Simulation summary

According to PBEsol on HSE06 geometries, a pair made of a substitutional Ge impurity at the Al site and a substitutional Si impurity at the Al site in sapphire (Al2O3) (charge -1, spin 1/2, about C3 symmetry, nucleus: Al with 6 O at 1.81 to 1.99 Å, 4.09 Å from the atom with the most spin, mean of 3 alike) (remark: this charge is never the stable one; the isotropic part lacks core polarization) has an isotropic component of the aluminum-27 hyperfine interaction of 2.18 MHz and an axial part b of the aluminum-27 hyperfine interaction (A∥ = A_iso + 2b) of 0.32 MHz.

According to HSE06, a pair made of a substitutional Ti impurity at the Al site and a substitutional Zr impurity at the Al site in wurtzite AlN (charge -1, spin 1/2, about Cs symmetry, nucleus: Al with 4 N at 1.80 to 1.91 Å, 3.19 Å from the atom with the most spin, mean of 2 alike) (remark: the ground state is unsure; the isotropic part lacks core polarization) has an isotropic component of the aluminum-27 hyperfine interaction of 22.7 MHz and an axial part b of the aluminum-27 hyperfine interaction (A∥ = A_iso + 2b) of 1.44 MHz.